{"compound": "AlTi", "space_group": "P4/mmm, No. 123", "system": "indices of the four-atom cell", "method": "r2SCAN", "remark": "not checked against measurements", "ballistic conductance per cross-sectional area of the bulk crystal for [100] transport at 300 K [×10¹⁵ S/m²]": 0.853}
{"compound": "Mo", "space_group": "Im-3m, No. 229", "method": "r2SCAN", "remark": "not checked against measurements", "ballistic conductance per cross-sectional area of the bulk crystal for [001] transport at 300 K [×10¹⁵ S/m²]": 1.23}
{"compound": "Ru", "space_group": "P6₃/mmc, No. 194", "method": "r2SCAN", "remark": "not checked against measurements", "ballistic conductance per cross-sectional area of the bulk crystal for [2-1-10] transport at 300 K [×10¹⁵ S/m²]": 1.46}
{"compound": "NiSi₂", "space_group": "Fm-3m, No. 225", "method": "PBEsol on rescaled r2SCAN geometries", "remark": "not checked against measurements", "ballistic conductance per cross-sectional area of the bulk crystal for [001] transport at 300 K [×10¹⁵ S/m²]": 0.552}
{"compound": "AlIr", "space_group": "Pm-3m, No. 221", "method": "RPBE on rescaled r2SCAN geometries", "remark": "not checked against measurements", "ballistic conductance per cross-sectional area of the bulk crystal for [100] transport at 300 K [×10¹⁵ S/m²]": 0.345}
{"compound": "Al₃Ti", "space_group": "I4/mmm, No. 139", "system": "D022 structure", "method": "PBEsol on rescaled r2SCAN geometries", "remark": "not checked against measurements", "ballistic conductance per cross-sectional area of the bulk crystal for [001] transport at 300 K [×10¹⁵ S/m²]": 0.501}
{"compound": "Co", "space_group": "P6₃/mmc, No. 194", "method": "r2SCAN on rescaled PBEsol geometries", "remark": "not checked against measurements", "ballistic conductance per cross-sectional area of the bulk crystal for [2-1-10] transport at 300 K [×10¹⁵ S/m²]": 1.06}
{"compound": "PTa", "space_group": "I4₁md, No. 109", "method": "RPBE on rescaled r2SCAN geometries", "remark": "not checked against measurements", "ballistic conductance per cross-sectional area of the bulk crystal for [001] transport at 300 K [×10¹⁵ S/m²]": 0.0239}
{"compound": "Ag", "space_group": "Fm-3m", "method": "RPBE on rescaled r2SCAN geometries", "remark": "not checked against measurements", "ballistic conductance per cross-sectional area of the bulk crystal for [111] transport at 300 K [×10¹⁵ S/m²]": 0.826}
{"compound": "AlRh", "space_group": "Pm-3m, No. 221", "method": "r2SCAN", "remark": "not checked against measurements", "ballistic conductance per cross-sectional area of the bulk crystal for [110] transport at 300 K [×10¹⁵ S/m²]": 0.412}
{"compound": "Ir", "space_group": "Fm-3m, No. 225", "method": "RPBE on rescaled r2SCAN geometries", "remark": "not checked against measurements", "ballistic conductance per cross-sectional area of the bulk crystal for [10-1] transport at 300 K [×10¹⁵ S/m²]": 1.99}
{"compound": "NbSi₂", "space_group": "P6₂22, No. 180", "method": "PBEsol on rescaled r2SCAN geometries", "remark": "not checked against measurements", "ballistic conductance per cross-sectional area of the bulk crystal for [2-1-10] transport at 300 K [×10¹⁵ S/m²]": 0.360}
{"compound": "AlRu", "space_group": "Pm-3m, No. 221", "method": "r2SCAN", "remark": "not checked against measurements", "ballistic conductance per cross-sectional area of the bulk crystal for [1-10] transport at 300 K [×10¹⁵ S/m²]": 1.36}
{"compound": "AsNb", "space_group": "I4₁md, No. 109", "method": "RPBE on rescaled r2SCAN geometries", "remark": "not checked against measurements", "ballistic conductance per cross-sectional area of the bulk crystal for [110] transport at 300 K [×10¹⁵ S/m²]": 0.0602}